DFT results

When Mn on Al's site in AlSb [F-43m] (charge -1, 5 unpaired electrons) is calculated with r2SCAN, the displacement of Mn from the lattice site is 0.00 Å.